First-principles data

With optB88-vdW on rev-vdW-DF2 geometries, we obtain for an ordered monolayer of the amine C8H19N (R-NH2 → RNH2*, R = octyl) on bare Ta(110) (3.72 molecules per nm², 2 per cell) (remark: not checked against measurements) a per-molecule reaction energy ΔE_r (from the uncoated surface and gaseous reactant, ΔE_r < 0 favorable) of -1.89 eV.

Calculations on an ordered monolayer of the carboxylic acid C7HF5O2 (R-COOH → RCOO* + ½ H2, R = pentafluorophenyl) on bare Ru(0001) (3.97 molecules per nm², 2 per cell) with r2SCAN+rVV10 on rev-vdW-DF2 geometries (remark: not checked against measurements) yield a per-molecule reaction energy ΔE_r (from the uncoated surface and gaseous reactant, ΔE_r < 0 favorable) of -2.13 eV and a work function of the surface without the monolayer of 5.17 eV.

Calculations on an ordered monolayer of the thiol C11H22S (R-SH → RS* + H*, R = undec-10-enyl, H* on a surface anion) on bare rutile TiO2(110) (2.61 molecules per nm², 1 per cell) with rev-vdW-DF2 (remark: not checked against measurements; sensitive to the slab's thickness; protons moved, so the layer isn't quite the equation's product) yield a per-molecule reaction energy ΔE_r (from the uncoated surface and gaseous reactant, ΔE_r < 0 favorable) of -1.75 eV and an area-normalised energy of reaction between the uncoated substrate and the vapour (negative when exothermic) of -4.6 eV/nm².

Calculations on an ordered monolayer of the phosphonic acid C11H26NO3P (R-PO(OH)2 → RPO3H* + ½ H2, R = 11-aminoundecyl) on bare Pt(111) (4.28 molecules per nm², 2 per cell) with BEEF-vdW on rev-vdW-DF2 geometries (remark: not checked against measurements) yield a per-molecule reaction energy ΔE_r (from the uncoated surface and gaseous reactant, ΔE_r < 0 favorable) of -1.11 eV and a work function of the surface without the monolayer of 5.92 eV.